* NH2/NH-terminated amorphous Si3N4 (4.3 NH2/nm², 4.3 NH/nm²), reaction RuCpEt(CO)2 → RuC9H10O2* (in which the surface's Si-N bond parts; RuCpEt(CO)2 = dicarbonyl(cyclopentadienyl)(ethyl)ruthenium) at a full inhibitor layer of acetic acid (bound by AcOH + NH2* → C2H3O2* + NH3; 4.3 per nm²), supercell area 1.16 nm², p_gas = 10 Pa: transition-state theory on rev-vdW-DF2//r2SCAN+rVV10 (remark: not checked against measurements; its edge-sharing tetrahedra may be unusually reactive; one patch of a glass that a learned potential made; the product can fall back, so it assumes a further step that takes 1 s; the slab has a lower form; with estimated vibrations) log10 of the net rate per site in s⁻¹ at 150 °C, ignoring competing reactions -16.4, log10 of the net rate per site in s⁻¹ at 250 °C, ignoring competing reactions -14.2, log10 of the net rate per site in s⁻¹ at 350 °C, ignoring competing reactions -14.0
* clean TiN(100) surface, reaction [C4H7O]* + Mo(PhEt)2 → [C4H7O]Mo(PhEt)* + PhEt (Mo(PhEt)2 = bis(ethylbenzene)molybdenum) at a full inhibitor layer of butanal (bound by butanal → C4H7O* + ½ H2; 5.6 per nm²), supercell area 1.78 nm², p_gas = 10 Pa: transition-state theory on rev-vdW-DF2//r2SCAN+rVV10 (remark: not checked against measurements; a higher saddle may lie on the way; from a constrained structure, not a true saddle; its electronic state is in doubt; the separated products may be too high; with estimated vibrations) log10 of the net rate per site in s⁻¹ at 150 °C, ignoring competing reactions -53.2, log10 of the net rate per site in s⁻¹ at 250 °C, ignoring competing reactions -43.4, log10 of the net rate per site in s⁻¹ at 350 °C, ignoring competing reactions -36.7
* clean (111) surface of copper, reaction MoCl5 → MoCl4* + Cl* at a full inhibitor layer of acetylacetone (enol) (bound by Hacac → C5H7O2* + ½ H2; 2.7 per nm²), less one molecule per cell,, supercell area 1.48 nm², p_gas = 10 Pa: transition-state theory on r2SCAN+rVV10 (remark: not checked against measurements; an unconfirmed saddle; the product can fall back, so it assumes a further step that takes 1 s; with estimated vibrations) log10 of the net rate per site in s⁻¹ at 250 °C, ignoring competing reactions -0.6, log10 of the net rate per site in s⁻¹ at 400 °C, ignoring competing reactions -0.4, log10 of the net rate per site in s⁻¹ at 550 °C, ignoring competing reactions -0.2
* amorphous HfO2 with 6.7×10¹⁴ OH/cm², reaction Hf(NMe2)4 → HfC8H24N4(H)* (in which the surface's O-H bond parts, with what it took from the surface in brackets; Hf(NMe2)4 = tetrakis(dimethylamido)hafnium) at a full inhibitor layer of iodoethane (bound by EtI → C2H5* + I*; 1.7 per nm²), less one molecule per cell,, supercell area 1.19 nm², p_gas = 10 Pa: transition-state theory on HSE06-D3(BJ)//r2SCAN+rVV10 (remark: not checked against measurements; one patch of a glass that a learned potential made; the product can fall back, so it assumes a further step that takes 1 s; with estimated vibrations) log10 of the net rate per site in s⁻¹ at 150 °C, ignoring competing reactions 4.1, log10 of the net rate per site in s⁻¹ at 250 °C, ignoring competing reactions 0.0, log10 of the net rate per site in s⁻¹ at 350 °C, ignoring competing reactions -3.3